Simulation summary

Compound	Space group	Case	Method	Orientationally averaged effective hole mass (harmonic average) [m0]
trigonal Y3Al2BN6	P3m1, No. 156	on the lattice of In3Al2BN6	PBE	1.339